Computed values

ScNi₄Ga (#216) was studied in r2SCAN, where its 3d orbital population per Sc atom (occupied states) equals 2.0, its occupied Sc 3d band center relative to the Fermi level equals -2.67 eV, its 3d orbital population per Ni atom (occupied states) equals 8.9, its occupied Ni 3d band center relative to the Fermi level equals -2.10 eV, its 4s orbital population per Ga atom (occupied states) equals 1.3 and its occupied Ga 4s band center relative to the Fermi level equals -7.31 eV.
Within r2SCAN, filled skutterudite BaRu₄Sb₁₂ is found to have a small-sphere absorption in water over the 400–700 nm range of 6.4 μm²/μm³ and a small-sphere absorption in water over the 700–1350 nm range of 2.7 μm²/μm³.
Within r2SCAN, MgNbVO₆ (#102) is found to have a size of the Nb NMR quadrupolar coupling CQ of 22.5 MHz, a highest nuclear quadrupole resonance frequency of niobium of 3.71 MHz, an EFG Vzz (V) of 2.55 ×10²¹ V/m², an EFG asymmetry (V) of 0.32, a size of the V NMR quadrupolar coupling CQ of 3.21 MHz and a highest nuclear quadrupole resonance frequency of vanadium of 0.680 MHz.
MgMn₄Si₈O₂₂ (#1) was studied in r2SCAN+U, where its elastic modulus c44 equals 40.9 GPa, its elastic modulus c55 equals 42.4 GPa, its elastic modulus c66 equals 42.9 GPa, its elastic modulus c14 equals -15.9 GPa, its elastic modulus c15 equals -8.8 GPa and its elastic modulus c16 equals 21.8 GPa.
In2Ta2NbSe6 (R32) was studied in r2SCAN (remark: metallic, and in good metals electrons carry most of the heat), where its bulk-to-shear modulus ratio equals 1.17, its longitudinal sound velocity vL equals 2.88 km s⁻¹, its S-wave velocity VS equals 1.82 km s⁻¹, its Debye velocity equals 2.00 km s⁻¹, its Debye temperature equals 205 K and its κ_min equals 0.43 W/(m K).
HfTa₃V₈ (#156) was studied in r2SCAN, where its real relative permittivity (n² − k²) at 633 nm equals 3.4 and its imaginary part of the relative permittivity at 633 nm equals 37.
Within r2SCAN+rVV10, CaMgBi₂ (#129) is found to have a colour parameter L* of 68, a CIELAB a* of -6, a color parameter b* of -11 and a CIELAB chroma C* of 12.
CsDyGeI₆ (#149) was studied in r2SCAN+rVV10, where its formation energy from the elements equals -1.19 eV per atom.
MgGa₆Sn (#38) was studied in r2SCAN, where its calculated SOC-corrected band gap equals 0.00 eV.
Within r2SCAN, Sr₂InSn₃ (#8) is found to have an ωp of 3.31 eV, a root mean square (RMS) electron velocity on the Fermi surface of 5.37 ×10⁵ m/s, a ρλ of 26.3 ×10⁻¹⁶ Ω m², a minimum plasma frequency of 3.05 eV, a largest intraband plasma frequency of 3.55 eV and a resistivity scaling figure of merit ρλ for the best axis of 23.9 ×10⁻¹⁶ Ω m².
LiRhI₄ (#12) was studied in r2SCAN+rVV10, where its formation energy from the elements equals -0.66 eV per atom.
PdS₂ (#58) was studied in r2SCAN, where its ωp equals 4.45 eV, its root mean square (RMS) electron velocity on the Fermi surface equals 5.40 ×10⁵ m/s, its ρλ equals 14.7 ×10⁻¹⁶ Ω m², its minimum plasma frequency equals 4.06 eV, its largest intraband plasma frequency equals 4.92 eV and its resistivity scaling figure of merit ρλ for the best axis equals 11.7 ×10⁻¹⁶ Ω m².
Ba₄MgAu (#11) was studied in r2SCAN, where its ρ equals 4.62 g/cm³.
Within r2SCAN, Ca₄Ni₄Ga (#12) is found to have a calculated band gap of 0.00 eV.
La2Ni4Sn3Sb (P-4m2) was studied in r2SCAN, where its hyperbolic bandwidth equals 0.00 eV and its avg. Im ε_inter for λ from 800 to 2500 nm equals 25.
MnCo2PtN (P4/mmm) was studied in r2SCAN, where its bulk modulus B equals 210 GPa.
Pd₃Cu₂Sn (#65) was studied in r2SCAN, where its real relative permittivity (n² − k²) at 633 nm equals -7.4 and its imaginary part of the relative permittivity at 633 nm equals 15.
Within r2SCAN, FeHf₅Te₃ (#62) is found to have a shortest Fe–Hf bond length of 2.58 Å and a shortest Hf–Te bond length of 2.89 Å.
Within r2SCAN shifted to the HSE06 gap, Ag₂MgGeS₄ (#31) is found to have an index of refraction along a at a wavelength of 589 nm of 2.45, a real part of the refractive index for E ∥ b at 589 nm of 2.52 and a nc(589 nm) of 2.52.
Within r2SCAN, CuInO(PO4) (Pnma) is found to have a density-of-states mass of conduction electrons of 9.0 m0, an effective density of states in the conduction band at 300 K of 6.8e+20 per cm³, a separation between the lowest conduction band and the next one of the same spin of 0.00 eV, an effective mass of a hole (m*h) of 5.7 m0, a mh* (DOS) of 4.9 m0 and a Nv at 300 K of 2.7e+20 per cm³.
Ca₂MgIn₂ (#127) was studied in r2SCAN, where its wavelength at the reflectance minimum equals 440 nm and its reflectance at the dip equals 44 %.
Within r2SCAN+rVV10, Cs6OS2 (P21/c) is found to have an electron mass 6° off the a-axis of 0.50 m0 and a me* perpendicular to that axis of 0.46 m0.
Within HSE06, Mg₂Nb₂O₇ (#12) is found to have a calculated Eg^dir of 5.14 eV and a calculated SOC-corrected band gap of 4.98 eV.
Within r2SCAN+U, Fe₅(PO₄)₄ (#2) is found to have an average partial charge on iron by Bader partitioning of 1.73 e, an average partial charge on phosphorus by Bader partitioning of 3.89 e and an average partial charge on oxygen by Bader partitioning of -1.51 e.
Ru₂O₃F₃ (#148) was studied in r2SCAN shifted to the HSE06 gap, where its calculated blueshift of the absorption onset from the bandgap equals 0.25 eV, its direct absorption edge (α = 10 μm⁻¹) equals 1.54 eV, its direct absorption coefficient at 589 nm equals 69 per μm and its ideal solar cell efficiency for a 0.5 μm thick absorber with direct absorption only equals 25.8 %.
Within r2SCAN, Y₂BC₂ (#139) is found to have a DOS(EF) of 0.47 per eV per atom.
NbCoP₂ (#62) was studied in r2SCAN, where its Nb 4d contribution to N(EF) in states per eV per Nb atom equals 0.60, its Co 3d contribution to N(EF) in states per eV per Co atom equals 0.84 and its P 3p contribution to N(EF) in states per eV per P atom equals 0.17.
Within HSE06, Ag2HgRhF8 (P2/m) is found to have a calculated band gap of 0.28 eV.
Within r2SCAN+rVV10, Rb₃Tm₃ThTe₈ (#166) (remark: 4f levels left out) is found to have a calculated Eg^dir of 1.60 eV, a calculated SOC-corrected band gap of 1.31 eV and a calculated lowest direct energy gap with spin–orbit effects of 1.31 eV.
Within r2SCAN, NaPF6 (Fm-3m) is found to have a G-modulus of 11.2 GPa, a modulus of elasticity of 29.5 GPa, a ν of 0.32, a ρ of 2.39 g/cm³, a bulk modulus (K) of 26.9 GPa and a universal anisotropy index A^U of 6.1. In the lab, it shows a density of 2.369 g/cm³ (298 K).
Within r2SCAN, NaAlMo₂O₈ (#164) is found to have an electron effective mass of 4.20 m0.
Within r2SCAN, Pt₈CuGa₂ (#12) is found to have an imaginary part of the dielectric constant due to interband transitions at 3 eV of 13 and an imaginary part of the dielectric constant due to interband transitions at 5 eV of 6.1.